DFT results

Within MACE-MPA-0 (machine-learned potential), Fe3Pd2Pt2Ni (I4mm) (1 + 1 superlattice) is found to have an elastic Debye temperature of 348.1 K. Within MACE-MPA-0 (machine-learned potential), NbTaCo$_{3}$Ag (R3m) is found to have a volume of 14.0 Å³/atom. A sheet of BSe (two layers, turned 180°, Se over a hollow) was studied in rVV10, where its electron affinity equals 3.28 eV. ScHf2P (Cmcm) was studied in HSE06, where its density of states within about 0.4 eV of the Fermi level equals 0.609 states/eV per atom. NbSeSH (R3m) (1 + 1 superlattice) was studied in PBEsol+DMFT, where its largest lasting moment of a d shell in the paramagnet equals 0.076 μB and its largest instantaneous moment of a d shell equals 1.653 μB. antiperovskite Sr$_{3}$SnO (Pm$\bar{3}$m) was studied in MACE-MPA-0 (machine-learned potential), where its formation energy equals -1.57 eV/atom. V2CoIrNi2Si6 (Pm) (1 + 1 superlattice) was studied in MACE-MPA-0 (machine-learned potential), where its shear modulus (Hill average) equals 51.83 GPa, its Young's modulus (Hill average) equals 139.7 GPa, its Poisson's ratio (Hill average) equals 0.348, its longitudinal speed of sound in a polycrystal equals 5.956 km/s, its transverse speed of sound in a polycrystal equals 2.878 km/s and its elastic Debye temperature equals 398.4 K. SnSi$_{2}$Ge$_{2}$C (Pm) (1 + 1 superlattice) was studied in HSE06, where its density of states within about 0.4 eV of the Fermi level equals 0.072 states/eV per atom. Within EAM (force field), CoCuAuNi$_{2}$ (P4mm) (1 + 1 superlattice) is found to have a shear modulus (Hill average) of 45.48 GPa, a Young's modulus (Hill average) of 122.8 GPa, a Poisson's ratio (Hill average) of 0.350, a longitudinal speed of sound in a polycrystal of 4.122 km/s, a transverse speed of sound in a polycrystal of 1.980 km/s and an elastic Debye temperature of 285.5 K. Within r²SCAN, LiMgYAg (Pmm2) (4 + 4 superlattice) is found to have a density of 4.361 g/cm³, a mean distance to the nearest neighbour of 3.008 Å, a lattice constant a of 4.936 Å, a lattice constant b of 4.995 Å, a lattice constant c of 14.08 Å and a mean distance from Mg to its 8 nearest neighbours of 3.061 Å. Within WC, V$_{3}$Cr$_{3}$Au$_{2}$ (R32) (1 + 1 superlattice) is found to have a density of states within about 0.4 eV of the Fermi level of 1.311 states/eV per atom, a spin polarisation near the Fermi level of -9.30 % and a largest spin moment on one atom of 0.731 μB. SrMg$_{2}$InO (P4/mmm) was studied in OFR2, where its calculated band gap equals 0.00 eV.